Simulation summary

## InGaAlP3 [Pm], Si on the Ga site (site 1 of 2), 1 in 4
HSE06 results
remark: doubtful: it includes the strain energy of another functional's geometry
ΔE_sub: 1.8 eV

## LiRhSe2 [P-3m1]
MS2 results
hole effective mass mh* harmonically averaged over directions: 0.732 m_0

## MgY2Sn9 [P4/mmm], neutral vacancy on the Y sublattice, 24-atom cell
PBEsol results
average DOS within approximately ±0.4 eV of the Fermi level: 0.508 states/eV per atom

## BaNiGe(010) slab [Pnma], 4.2 Å film
HSE06 results
remark: doubtful: it includes the strain energy of another functional's geometry
E_surf: 1.0 J m⁻²

## Lu2GeSiO7 [Cm], neutral Cu interstitial, 33-atom cell
r²SCAN results
total magnetization of the cell: 1 μ_B
maximum local spin moment: 0.095 μ_B

## Nb5Ru3(110) slab [P4/mmm], 4.5 Å film
HSE06 results
remark: doubtful: it includes the strain energy of another functional's geometry
E_surf: 2.4 J m⁻²

## Zr2TiPd5 [I4/mmm]
PBEsol results
remark: doubtful: the cell and its end members may not have kept one structure
mixing energy relative to Ti3Pd5 and Zr3Pd5 in the P4/mmm structure: 5.130 meV per atom

## Pd5Te [C2/m]
PBEsol results
remark: doubtful: the average over energy may be far from the value at the Fermi level itself, and can even change the other way
average DOS within approximately ±0.4 eV of the Fermi level: 0.797 states/eV per atom